{"formula": "Ag2ZnSiO4", "sg": "I-4", "case": "Ag and Zn on each other's sites, charge: 0", "xc": "r²SCAN", "energy to exchange two nearby atoms [eV]": 1.30}
{"formula": "hexagonal GST", "sg": "#164", "case": "pair of Ge_Sb and Sb_Ge antisite defects, charge: 0", "xc": "r²SCAN+rVV10", "energy to exchange two nearby atoms [eV]": 0.06}
{"formula": "strontium gallate", "sg": "#14", "case": "pair of Ga_Sr and Sr_Ga antisite defects, charge: 0", "xc": "r²SCAN", "remark": "ends as another defect, in which an exchanged atom lies far from the site that it was given", "energy to exchange two nearby atoms [eV]": 3.82}
{"formula": "C3H5NO2SZn", "sg": "#19", "case": "pair of N_O and O_N antisite defects, charge: 0", "xc": "r²SCAN+rVV10", "energy to exchange two nearby atoms [eV]": 0.85}
{"formula": "Ca5Ir3O12", "sg": "P-62m", "case": "Ca and Ir on each other's sites, charge: 0", "xc": "r²SCAN", "energy to exchange two nearby atoms [eV]": 3.02}
{"formula": "BaMnAsF", "sg": "P4/nmm", "case": "As and Mn on each other's sites, charge: 0", "xc": "r²SCAN", "energy to exchange two nearby atoms [eV]": 6.12}
{"formula": "Cu2InSc2", "sg": "#127", "case": "pair of Cu_In and In_Cu antisite defects, charge: 0", "xc": "r²SCAN", "energy to exchange two nearby atoms [eV]": 1.34}
{"formula": "Bi2Ti4O11", "sg": "C2/c", "case": "Bi and Ti on each other's sites, charge: 0", "xc": "r²SCAN", "remark": "ends as another defect, in which an exchanged atom lies far from the site that it was given", "energy to exchange two nearby atoms [eV]": 2.77}
{"formula": "GaO3Si", "sg": "#162", "case": "pair of Ga_Si and Si_Ga antisite defects, charge: 0", "xc": "r²SCAN", "energy to exchange two nearby atoms [eV]": 2.28}
{"formula": "ordered Zr0.25Ti0.75N", "sg": "#221", "case": "pair of Ti_Zr and Zr_Ti antisite defects, charge: 0", "xc": "r²SCAN", "energy to exchange two nearby atoms [eV]": -0.47}
{"formula": "gamma-GeSe4Sr2", "case": "pair of Ge_Sr and Sr_Ge antisite defects, charge: 0", "xc": "r²SCAN+rVV10", "energy to exchange two nearby atoms [eV]": 2.72}
{"formula": "C2H5KN3O4PS", "sg": "#2", "case": "pair of N_O and O_N antisite defects, charge: 0", "xc": "r²SCAN+rVV10", "energy to exchange two nearby atoms [eV]": 0.63}
{"formula": "ordered Ga0.75Al0.25Sb", "sg": "#215", "case": "pair of Al_Ga and Ga_Al antisite defects, charge: 0", "xc": "r²SCAN+rVV10", "energy to exchange two nearby atoms [eV]": -0.01}
{"formula": "C2GeTi3", "sg": "#194", "case": "pair of Ge_Ti and Ti_Ge antisite defects, charge: 0", "xc": "r²SCAN", "energy to exchange two nearby atoms [eV]": 4.86}
{"formula": "As2Ba2Cr3O2", "sg": "#139", "case": "pair of Ba_Cr and Cr_Ba antisite defects, charge: 0", "xc": "r²SCAN", "remark": "ends as another defect, in which an exchanged atom lies far from the site that it was given", "energy to exchange two nearby atoms [eV]": 3.75}
{"formula": "CuPt-ordered InAs0.5P0.5", "sg": "#160", "case": "pair of As_In and In_As antisite defects, charge: 0", "xc": "r²SCAN+rVV10", "energy to exchange two nearby atoms [eV]": 3.08}
{"formula": "Rb2KHoF6", "sg": "P21/c", "case": "K and Rb on each other's sites, charge: 0", "xc": "r²SCAN", "energy to exchange two nearby atoms [eV]": 0.24}
{"formula": "thortveitite-type scandium disilicate", "case": "pair of Sc_Si and Si_Sc antisite defects, charge: 0", "xc": "r²SCAN", "energy to exchange two nearby atoms [eV]": 3.26}
{"formula": "Cu3Sn", "sg": "#194", "case": "pair of Cu_Sn and Sn_Cu antisite defects, charge: 0", "xc": "r²SCAN", "energy to exchange two nearby atoms [eV]": 1.26}
{"formula": "Ba2CrO4", "sg": "Pnma", "case": "Ba and Cr on each other's sites, charge: 0", "xc": "r²SCAN+U", "remark": "ends as another defect, in which an exchanged atom lies far from the site that it was given", "energy to exchange two nearby atoms [eV]": 5.25}
{"formula": "2H-MoSe2", "sg": "P63/mmc", "case": "Mo and Se on each other's sites, charge: 0", "xc": "r²SCAN+rVV10", "energy to exchange two nearby atoms [eV]": 8.02}
{"formula": "C2Ho2Re", "sg": "#62", "case": "pair of Ho_Re and Re_Ho antisite defects, charge: 0", "xc": "r²SCAN", "energy to exchange two nearby atoms [eV]": 4.92}
{"formula": "pyrite-type SiP2", "sg": "Pa-3", "case": "P and Si on each other's sites, charge: 0", "xc": "r²SCAN", "energy to exchange two nearby atoms [eV]": 1.91}
{"formula": "iron distannide", "sg": "#140", "case": "pair of Fe_Sn and Sn_Fe antisite defects, charge: 0", "xc": "r²SCAN", "energy to exchange two nearby atoms [eV]": 2.95}
{"formula": "Cs3BP2", "sg": "C2/c", "case": "B and Cs on each other's sites, charge: 0", "xc": "r²SCAN+rVV10", "remark": "ends as another defect, in which an exchanged atom lies far from the site that it was given", "energy to exchange two nearby atoms [eV]": 3.92}
{"formula": "ordered Sr0.5Ca0.5O", "sg": "#166", "case": "pair of Ca_Sr and Sr_Ca antisite defects, charge: 0", "xc": "r²SCAN", "energy to exchange two nearby atoms [eV]": 0.10}
{"formula": "BaSb2", "sg": "#11", "case": "pair of Ba_Sb and Sb_Ba antisite defects, charge: 0", "xc": "r²SCAN+rVV10", "remark": "ends as another defect, in which an exchanged atom lies far from the site that it was given", "energy to exchange two nearby atoms [eV]": 2.24}
{"formula": "Ag10CaPd2", "sg": "#69", "case": "pair of Ag_Pd and Pd_Ag antisite defects, charge: 0", "xc": "r²SCAN", "energy to exchange two nearby atoms [eV]": -0.08}
{"formula": "NO3Sr2Ta", "sg": "#63", "case": "pair of Sr_Ta and Ta_Sr antisite defects, charge: 0", "xc": "r²SCAN", "energy to exchange two nearby atoms [eV]": 5.52}
{"formula": "α-SnO", "sg": "P4/nmm", "case": "O and Sn on each other's sites, charge: 0", "xc": "r²SCAN+rVV10", "remark": "ends as another defect, in which an exchanged atom lies far from the site that it was given", "energy to exchange two nearby atoms [eV]": 5.84}
{"formula": "cristobalite-like germanium diselenide", "sg": "#122", "case": "pair of Ge_Se and Se_Ge antisite defects, charge: 0", "xc": "r²SCAN+rVV10", "energy to exchange two nearby atoms [eV]": 3.10}
{"formula": "Ca4In2O", "sg": "#141", "case": "pair of Ca_In and In_Ca antisite defects, charge: 0", "xc": "r²SCAN", "energy to exchange two nearby atoms [eV]": 3.01}